{"compound": "β-Si3N4(0001) with 6.0 surface NH2 and 6.0 surface NH species per square nanometre", "system": "reaction N-H* + SbCl3 → N-SbCl2* + HCl (first ligand exchange), periodic surface cell, 1.50 nm²", "method": "ωB97M-V//r2SCAN+rVV10", "remark": "not checked against measurements", "adsorption energy before reaction (negative if bound) [eV]": -1.31, "reaction energy after desorption of the gaseous product, relative to the separated reactants [eV]": 0.26, "E(separated products, best site found) − E(separated reactants) [eV]": 0.13}
{"compound": "Si(100)-(2×1), with one Br on each dimer atom", "system": "etch step (*Si)2SiBr2 + Cl(g) → (*Si)SiBr2Cl + *Si• (Cl• breaking the Si-Si back bond; once the site has reacted with 1 Br2), 1.18 nm² cell", "method": "HSE06-D3(BJ)//r2SCAN+rVV10", "remark": "not checked against measurements; includes the strain of a crowded layer; one ligand starts as a bridge to another atom; without the halogen atom's spin-orbit coupling", "adsorption energy before reaction (negative if bound) [eV]": -0.47}
{"compound": "Ge(100)-(2×1), with one SH and one H on each dimer, and every SH on the same side of the row", "system": "reaction S-H* + ZnEt2 → S-ZnEt* + C2H6 (first ligand exchange), 1.28 nm² cell", "method": "RPBE//r2SCAN+rVV10", "remark": "not checked against measurements", "adsorption energy before reaction (negative if bound) [eV]": 0.46, "reaction energy after desorption of the gaseous product, relative to the separated reactants [eV]": -1.22, "E(separated products, best site found) − E(separated reactants) [eV]": -1.36, "reaction energy to the adsorbed product state, referenced to the separated reactants, before desorption [eV]": -1.03, "desorption energy of the gaseous product [eV]": -0.19}
{"compound": "hydroxylated α-cristobalite SiO2(101) (single silanols, 4.9 OH/nm²)", "system": "reaction O-Si(OEt)3* + NH2 → O-Si(OEt)2(OCHMe)* + NH3 (hydrogen abstraction by a radical; following O-H* + Si(OEt)4 → O-Si(OEt)3* + EtOH; the grafted Si is bonded to one O of the surface), slab area 1.63 nm² per cell", "method": "HSE06-D3(BJ)//r2SCAN+rVV10", "remark": "not checked against measurements; no other adsorption site was searched", "reactant adsorption energy (negative if bound) [eV]": -0.15}